compound; symmetry; case; theory; result
Au5NiBi; P4/mmm, #123; -; hybrid DFT (HSE06); "mean density of states in a window of roughly ±0.2 eV centred on EF 0.379 states/eV per atom; C11 134.2 GPa; C12 105.8 GPa; C13 92.02 GPa; C33 145.9 GPa; C44 32.05 GPa"
Ti2MnPt2CuIn2; P-4m2, #115; -; PBEsol+SOC; "mean density of states in a window of roughly ±0.2 eV centred on EF 0.788 states/eV per atom; max. atomic spin moment ms 2.318 μ_B; largest magnitude of the atomic orbital moment μL 0.028 μ_B"
Fe5Al; C2/m; spins ferromagnetic; hybrid DFT (HSE06); "mean density of states in a window of roughly ±0.2 eV centred on EF 0.406 states/eV per atom; spin polarisation in the vicinity of the Fermi level -44.39 %; max. atomic spin moment ms 2.845 μ_B"
Pd5AgSe; P4/mmm; -; optB88-vdW; mean density of states in a window of roughly ±0.2 eV centred on EF 0.478 states/eV per atom
MgRh4In3; Cmmm, #65; constrained to the MgRh4Al3 lattice; DFT-PBEsol; mean density of states in a window of roughly ±0.2 eV centred on EF 0.160 states/eV per atom
Zr6CSb; R-3, #148; -; r2SCAN+SOC; mean density of states in a window of roughly ±0.2 eV centred on EF 0.526 states/eV per atom
Nb2Mo2CN3; P3m1; -; DFT (LDA); mean density of states in a window of roughly ±0.2 eV centred on EF 0.415 states/eV per atom
PtNi2Ga; I-4m2; at 2.5 GPa; DFT-PBEsol; "mean density of states in a window of roughly ±0.2 eV centred on EF 1.241 states/eV per atom; average Fermi velocity 2.189 10⁵ m/s"
Hf2InP; P63/mmc; +1.5% biaxial strain in the (0001) plane; DFT (r2SCAN); "mean density of states in a window of roughly ±0.2 eV centred on EF 0.296 states/eV per atom; mean in-plane stress (negative in compression) 2.421 GPa"
IrSn2; Fm-3m, #225; +1.5% equibiaxial strain in (110); hybrid DFT (HSE06); "mean density of states in a window of roughly ±0.2 eV centred on EF 0.343 states/eV per atom; average Fermi velocity 8.805 10⁵ m/s"
Ti2Al2WRu3; P4mm, #99; -; rMS-RPBEl; mean density of states in a window of roughly ±0.2 eV centred on EF 0.663 states/eV per atom
TaPt2Se3Te3; Cm, #8; -; optB88-vdW; mean density of states in a window of roughly ±0.2 eV centred on EF 0.476 states/eV per atom